{"formula": "HfSe₆Zr₂", "case": "ultrathin sheet", "xc": "PBE+SOC", "ionization potential [eV]": 5.30}
{"formula": "Sb₂SeTe₂", "case": "ultrathin sheet", "xc": "PBE+D3(BJ)", "remark": "doubtful", "ionization potential [eV]": 5.45}
{"formula": "ordered InSe₀.₅S₀.₅", "case": "ultrathin sheet", "xc": "DFT-PBE", "ionization potential [eV]": 5.58}
{"formula": "SiP (silicon phosphide)", "case": "ultrathin sheet", "xc": "DFT-PBE", "ionization potential [eV]": 5.76}
{"formula": "ClGe₂N", "case": "ultrathin sheet, +2% biaxial strain in its plane", "xc": "DFT (LDA)", "ionization potential [eV]": 5.00}
{"formula": "GeSSe", "case": "ultrathin sheet", "xc": "DFT (r2SCAN)", "remark": "doubtful", "ionization potential [eV]": 6.34}
{"formula": "Sb2OS2", "case": "sheet, +4.8% uniaxial strain in its plane, at right angles to a shortest lattice vector", "xc": "hybrid DFT (HSE06)", "ionization potential [eV]": 5.93}
{"formula": "ordered W₀.₅Mo₀.₅Se₂", "case": "ultrathin sheet", "xc": "PBE+U", "ionization potential [eV]": 5.27}
{"formula": "GaSb₃Se₄Te₂", "case": "ultrathin sheet, +1.5% biaxial strain in its plane", "xc": "RPBE+D3", "remark": "doubtful", "ionization potential [eV]": 4.77}
{"formula": "Pt₂S₂SeSnTe₃", "case": "ultrathin sheet, -2.4% uniaxial strain along a shortest lattice vector", "xc": "DFT-PBEsol", "remark": "doubtful", "ionization potential [eV]": 5.22}
{"formula": "CdMoO₆Se", "case": "ultrathin sheet, -1.5% biaxial strain in its plane", "xc": "DFT-PBEsol", "ionization potential [eV]": 8.49}
{"formula": "Mo2S3Se", "case": "sheet", "xc": "DFT (r2SCAN)", "remark": "doubtful", "ionization potential [eV]": 5.74}
{"formula": "ZrNCl (zirconium nitride chloride)", "case": "ultrathin sheet, -0.75% uniaxial strain in its plane, at right angles to a shortest lattice vector", "xc": "PBE0@PBE", "ionization potential [eV]": 7.73}
{"formula": "In3GaSe4", "case": "sheet, +4% biaxial strain in its plane", "xc": "DFT-PBEsol", "ionization potential [eV]": 5.76}
{"formula": "PbSSeSn", "case": "ultrathin sheet, +0.75% biaxial strain in its plane", "xc": "DFT (r2SCAN)", "remark": "doubtful", "ionization potential [eV]": 3.67}
{"formula": "AsCd₂I", "case": "ultrathin sheet", "xc": "hybrid DFT (HSE06)", "remark": "doubtful", "ionization potential [eV]": 4.59}
{"formula": "Hf2ZrS3Se3", "case": "sheet, +2% uniaxial strain along a shortest lattice vector", "xc": "DFT-PBEsol", "ionization potential [eV]": 5.88}
{"formula": "GeSe₆Sn₂", "case": "ultrathin sheet, +3% biaxial strain in its plane", "xc": "HSE06@PBE", "ionization potential [eV]": 6.53}
{"formula": "ordered W₀.₅Mo₀.₅O₃", "case": "ultrathin sheet", "xc": "DFT-PBE", "remark": "doubtful", "ionization potential [eV]": 8.61}
{"formula": "InGaS2", "case": "sheet, +3% uniaxial strain in its plane, at right angles to a shortest lattice vector", "xc": "PBE+D3(BJ)", "remark": "doubtful", "ionization potential [eV]": 6.12}
{"formula": "SSeSn", "case": "ultrathin sheet, +0.75% uniaxial strain in its plane, at right angles to a shortest lattice vector", "xc": "rev-vdW-DF2", "ionization potential [eV]": 6.32}
{"formula": "WTe2", "case": "sheet", "xc": "DFT-PBEsol", "ionization potential [eV]": 4.76}
{"formula": "MoSe₂ (molybdenum diselenide)", "case": "ultrathin sheet, -2% biaxial strain in its plane", "xc": "DFT-PBEsol", "ionization potential [eV]": 5.27}
{"formula": "PtO₂ (platinum dioxide)", "case": "ultrathin sheet", "xc": "DFT (LDA)", "ionization potential [eV]": 7.05}